Relaxed structures from a DFT study of interstitial H near the interface of SiO2 on Si0.5Ge0.5(001) strained to Si

They can include metastable forms and reference structures, such as a clean host or a free molecule. Learned potentials proposed many of the starting structures, and made any amorphous part.

A periodic cell (Ge88H13O138Si178, charge -1), relaxed in HSE06:
417
Lattice="10.8886 10.8886 0 -10.8886 10.8886 0 0.5626 0.159 30.5215" pbc="T T T"
O 2.866 8.153 0.149
O -8.023 8.156 0.152
O -2.515 2.664 0.271
O -2.514 13.555 0.272
Si 1.701 7.072 0.599
Si -6.948 9.312 0.641
Si 3.941 9.308 0.639
Si -6.481 15.04 0.631
Si 4.405 15.041 0.635
Si 1.701 17.964 0.602
Si -9.56 12.101 0.709
Si 1.327 12.096 0.708
Si -3.378 7.335 0.782
Si -1.741 9.099 0.753
Si -3.601 12.42 0.773
Si 7.287 12.419 0.773
Si -3.375 18.225 0.781
Si -1.739 19.992 0.753
Si -1.443 3.774 0.853
Si -1.441 14.662 0.858
Si 2.819 5.397 1.881
Si 2.82 16.289 1.885
Si -2.573 5.484 2.021
Ge -5.262 8.216 1.952
Ge 0.138 8.217 1.971
Ge 5.627 8.215 1.95
Si -8.077 10.86 2.022
Si 2.813 10.858 2.019
Ge -5.175 13.67 2.049
Ge 5.712 13.669 2.049
Si -2.571 16.374 2.021
Ge 0.138 19.109 1.974
Si -2.595 10.815 2.125
Si 8.291 10.815 2.128
Ge 0.119 2.618 2.17
Ge 0.123 13.506 2.17
Ge -6.676 6.766 3.326
Ge 4.213 6.764 3.323
Si 1.546 4.071 3.388
Ge -1.171 6.785 3.444
Si -9.396 9.537 3.44
Si 1.492 9.535 3.436
Ge -6.673 12.27 3.371
Ge 4.215 12.268 3.37
Si 1.547 14.959 3.389
Ge -1.171 17.674 3.446
Si -3.875 4.143 3.475
Si -3.999 9.546 3.481
Si 6.886 9.544 3.483
Si -3.874 15.033 3.475
Ge -1.255 12.152 3.565
Ge 9.631 12.154 3.567
Ge 0.187 5.383 4.85
Si -8.012 8.17 4.763
Si -2.581 8.188 4.804
Si 2.877 8.168 4.759
Si -8.002 13.649 4.802
Si 2.886 13.647 4.801
Ge -5.324 16.317 4.838
Ge 0.187 16.271 4.849
Ge 5.564 16.317 4.839
Si -2.583 19.076 4.805
Si -2.57 2.759 4.863
Ge 0.154 10.801 4.931
Ge -5.343 10.891 4.869
Ge 5.54 10.891 4.87
Si -2.567 13.647 4.86
Ge 0.153 21.691 4.933
Ge -3.909 6.815 6.232
Ge 1.575 6.8 6.225
Si -6.722 9.512 6.219
Si 4.16 9.51 6.22
Ge -9.336 12.26 6.236
Ge 1.553 12.258 6.235
Si -6.692 14.974 6.239
Si 4.196 14.97 6.238
Ge -3.91 17.703 6.234
Ge 1.576 17.684 6.225
Si -1.219 4.065 6.254
Si -1.274 9.485 6.274
Ge -3.918 12.272 6.256
Ge 6.967 12.27 6.256
Si -1.219 14.951 6.254
Si -1.275 20.373 6.275
Si -2.574 5.404 7.625
Ge -5.315 8.204 7.639
Ge 0.149 8.163 7.639
Ge 5.575 8.21 7.637
Si 2.852 10.848 7.639
Si -8.027 10.853 7.634
Si -2.574 16.289 7.625
Ge 0.148 19.047 7.636
Ge 0.156 2.739 7.668
Si 2.882 5.418 7.658
Si -2.588 10.861 7.656
Si 8.297 10.858 7.656
Ge 0.157 13.623 7.668
Ge -5.301 13.66 7.654
Ge 5.582 13.655 7.656
Si 2.879 16.298 7.659
Ge -1.237 6.771 9.039
Si 1.516 9.518 9.042
Ge 4.187 12.245 9.027
Ge -6.703 12.261 9.028
Si 6.991 14.975 9.048
Ge -1.237 17.654 9.039
Si 1.531 20.401 9.024
Si 1.55 4.077 9.054
Ge 4.207 6.815 9.075
Si -3.938 9.542 9.05
Si 6.951 9.541 9.057
Ge -1.249 12.237 9.081
Ge 9.636 12.238 9.074
Si -3.897 14.978 9.055
Si 1.552 14.954 9.058
Ge 4.21 17.686 9.075
Si -2.596 8.168 10.402
Si 8.299 8.166 10.403
Ge -5.328 10.895 10.447
Ge 0.169 21.722 10.446
Si 2.892 2.763 10.464
Ge 0.157 5.39 10.455
Si 2.852 8.216 10.466
Ge 0.151 10.835 10.48
Ge 5.562 10.892 10.459
Si -2.588 13.643 10.482
Si 2.885 13.621 10.462
Si 8.295 13.643 10.476
Ge -5.265 16.312 10.471
Ge 0.155 16.268 10.453
Ge 5.612 16.284 10.478
Si 2.849 19.088 10.457
Si -1.294 9.485 11.814
Si 9.631 9.484 11.783
Si -6.722 9.573 11.842
Ge -9.317 12.236 11.841
Si -1.229 4.074 11.866
Si 4.223 4.111 11.878
Ge -3.885 6.804 11.869
Ge 1.54 6.787 11.86
Si 4.168 9.578 11.866
Ge 1.58 12.218 11.874
Ge -3.98 12.296 11.888
Ge 6.919 12.292 11.892
Si 4.237 14.927 11.88
Si -1.227 14.96 11.88
Ge -3.885 17.709 11.886
Ge 1.547 17.653 11.861
Si 8.276 10.806 13.134
Ge 0.184 2.728 13.23
Ge 0.06 8.123 13.22
Ge -5.321 8.236 13.191
Ge 5.608 8.284 13.215
Si -2.669 10.803 13.177
Ge 0.179 13.606 13.247
Ge 0.068 19.002 13.209
Si -2.554 5.405 13.28
Si 2.938 5.471 13.291
Si -8.016 10.883 13.315
Si -2.54 16.308 13.29
Si 2.924 16.276 13.257
Si 2.891 10.884 13.366
Ge 5.528 13.624 13.425
Ge -5.34 13.698 13.378
Ge -1.292 12.148 14.5
Ge 9.619 12.154 14.485
Si 1.466 20.335 14.544
Si 1.599 4.072 14.604
Si 1.452 9.448 14.567
Si 6.958 9.611 14.636
Si 1.615 14.917 14.641
Ge 4.255 17.732 14.626
Ge 4.258 6.957 14.686
Si -3.986 9.531 14.657
Si 7.015 15.015 14.72
Si -3.88 15.056 14.739
Ge -1.262 6.77 14.752
Ge -6.725 12.283 14.82
Ge -1.249 17.671 14.769
Ge 4.246 12.155 14.944
Si 0.054 21.62 15.839
Si 0.029 10.726 15.855
Si 8.351 13.525 15.946
Ge 0.228 5.341 16.037
Si -2.527 13.557 15.953
Ge 0.258 16.249 16.048
Si 2.793 19.055 15.972
Ge -5.081 5.69 16.104
Ge 5.807 5.748 16.114
Si -2.654 8.221 16.075
Si 2.752 8.231 16.067
Si 8.243 8.261 16.051
Si 2.999 2.998 16.191
Ge -5.272 10.881 16.172
Si 3.028 13.823 16.219
Ge 5.602 10.616 16.319
O 1.087 0.875 16.58
O 1.048 11.773 16.589
Si -0.834 3.593 17.201
Si -0.821 14.509 17.224
Si 4.218 4.604 17.319
Si -1.469 9.737 17.347
Si 9.435 9.766 17.33
Si 7.276 12 17.349
Si 4.217 15.464 17.34
Si 1.782 6.531 17.353
Si -6.913 9.6 17.362
Si -3.57 12.057 17.409
Si 1.819 17.446 17.374
Si 0.792 2.012 17.697
O 2.279 2.674 17.68
Ge 6.855 7.281 17.747
Si 0.781 12.903 17.716
O 2.272 13.548 17.71
Ge -3.975 7.161 17.77
O 3.048 5.62 17.869
Si 3.351 9.537 17.909
O -2.479 10.926 17.898
H 3.359 11.017 17.854
O 8.458 10.965 17.884
O 3.064 16.512 17.883
H -7.825 10.561 18.039
H -1.245 4.029 18.547
O -0.898 8.917 18.648
O -5.9 14.828 18.59
H -1.259 14.935 18.565
O 5.002 14.857 18.63
O -0.862 19.863 18.642
O 1.025 7.049 18.695
O -4.06 12.92 18.707
O 6.792 12.89 18.65
O 1.083 18.053 18.692
H 2.202 9.269 18.84
Si -5.558 8.55 18.898
Si 5.229 8.62 18.906
O 0.339 1.248 19.047
O 0.297 12.133 19.053
Si -4.576 14.316 19.345
Si 6.313 14.257 19.35
O -3.361 4.452 19.42
Si -0.279 7.629 19.422
O -3.387 15.424 19.359
O -1.35 17.345 19.426
Si -0.27 18.562 19.402
O -1.347 6.406 19.5
Si -2.937 16.978 19.619
Si -2.918 6.004 19.654
O -4.947 9.841 19.735
O 5.909 9.882 19.741
O -6.132 7.537 20.064
O 4.87 7.517 20.105
Si 0.043 1.26 20.626
Si 0.031 12.141 20.637
O 0.164 8.14 20.893
O 5.849 13.949 20.855
O -5.035 14.031 20.854
O 0.143 19.036 20.895
O -1.554 12.082 21.017
O 9.346 12.103 21.004
O 0.686 2.617 21.188
O -3.197 6.316 21.237
Si -5.243 10.418 21.221
Si 5.635 10.427 21.238
O -10.193 10.786 21.228
O 0.698 10.787 21.237
O 0.67 13.503 21.191
O -3.16 17.22 21.227
O -6.215 11.702 21.262
O 4.612 11.671 21.324
O -7.614 13.871 21.519
O 3.26 13.884 21.511
Si -6.326 7.694 21.666
Si 4.625 7.681 21.692
Si 4.708 13.231 21.729
Si -6.15 13.254 21.715
Si 0.049 9.435 21.848
O -3.843 10.888 21.85
O 7.036 10.944 21.832
Si 0.028 20.334 21.846
O 1.616 4.982 21.911
O 1.589 15.867 21.928
O 3.094 7.274 22.023
O 3.041 18.171 22.016
Si 1.801 3.363 22.07
O -5.973 9.231 22.057
O 4.969 9.216 22.095
O -1.532 9.702 22.102
O 9.337 9.726 22.091
Si -2.287 11.131 22.114
Si 8.594 11.162 22.097
Si 1.787 14.248 22.073
O -5.366 6.726 22.522
O 5.571 6.712 22.57
Si -3.881 6.124 22.691
Si -3.823 17.013 22.69
Si 2.361 6.085 22.828
Si 2.328 16.978 22.838
O -3.923 4.567 23.151
O -5.64 13.426 23.243
O -3.864 15.455 23.155
O 0.781 9.156 23.252
O 5.202 13.427 23.26
O 0.754 20.056 23.251
O 1.542 2.844 23.574
O 3.486 5.242 23.628
O -2.134 11.809 23.564
O 8.75 11.833 23.553
O 1.54 13.718 23.576
O 3.47 16.156 23.635
O 1.365 6.706 23.932
O -3.144 6.956 23.871
O 1.335 17.605 23.94
O -3.059 17.847 23.853
Si -4.656 14.392 24.091
Si 6.196 14.387 24.099
H 1.991 3.261 24.313
H 1.984 14.135 24.317
Si 0.683 8.075 24.438
Si 0.693 18.992 24.454
O -0.843 7.752 24.777
O -3.657 13.445 24.934
O 7.209 13.444 24.93
O -0.815 18.691 24.872
Si -2.781 12.09 25.005
Si 8.101 12.097 24.995
Si 3.943 5.11 25.157
Si -2.281 7.222 25.21
O -5.535 15.229 25.163
O 5.328 15.229 25.176
Si 3.922 16.006 25.165
Si -2.259 18.12 25.227
O -3.691 10.811 25.449
O 7.203 10.808 25.439
O 1.466 19.589 25.721
O 2.766 4.21 25.826
O 4.078 6.561 25.834
O 1.389 8.657 25.751
O 2.741 15.105 25.823
O 4.063 17.452 25.852
O -2.136 5.825 26.031
O -1.552 12.334 26.026
O 9.33 12.346 26.015
O -2.123 16.714 26.036
O -2.919 8.371 26.168
O 7.942 8.359 26.173
O -5.434 8.823 26.221
O 5.438 8.838 26.223
Si -3.994 9.554 26.431
Si 6.884 9.558 26.426
H 2.852 10.615 26.394
H -7.997 10.652 26.45
O 0.79 2.671 26.669
O 0.785 13.557 26.679
Si -6.326 7.659 26.93
Si 4.557 7.659 26.919
Si 2.158 9.44 26.931
Si -8.701 9.463 26.943
Si -0.71 2.232 27.139
Si 2.062 3.555 27.121
Si 2.055 14.446 27.125
Si -0.712 13.117 27.151
O -1.491 3.616 27.488
Si -1.882 5.194 27.498
O 3.251 8.387 27.544
O -1.496 14.502 27.495
Si -1.883 16.081 27.504
O -7.618 8.402 27.563
O -7.728 13.509 27.84
O 3.163 13.516 27.835
O -3.969 10.168 27.937
O 6.917 10.177 27.93
O -5.557 15.048 27.926
O 5.339 15.048 27.932
O -5.454 6.839 28.032
O 5.427 6.841 28.025
O 1.093 9.938 28.048
O 1.09 20.822 28.039
O 1.644 4.752 28.108
O 1.642 15.644 28.113
O -0.664 6.033 28.193
O -0.67 16.92 28.206
O -3.248 5.367 28.338
O -5.476 12.352 28.279
O 5.408 12.354 28.287
O -3.255 16.256 28.333
O -0.526 12.06 28.371
O 10.365 12.059 28.357
Si -6.285 13.725 28.529
Si 4.602 13.729 28.532
Si -4.838 16.348 28.6
Si 6.058 16.345 28.607
Si -4.71 11.121 29.014
Si 6.177 11.122 29.013
Si 0.607 5.525 29.067
Si 0.142 10.75 29.072
Si 11.034 10.754 29.064
Si 0.606 16.415 29.075
O -0.964 9.736 29.695
O 9.929 9.744 29.697
O 1.438 6.705 29.793
O -5.775 10.223 29.84
O 5.115 10.218 29.837
O 1.438 17.596 29.797
H -3.107 7.251 29.875
H -3.104 18.138 29.874
O -3.618 11.796 29.985
O 7.269 11.794 29.987
O 0.02 4.48 30.135
O -6.457 14.049 30.105
O 4.42 14.056 30.108
O 0.025 15.367 30.142
H 2.5 2.263 30.248
O 5.782 5.388 30.202
H 2.493 13.136 30.234
O 5.788 16.275 30.209
O -9.909 11.215 30.362
O 0.968 11.206 30.377
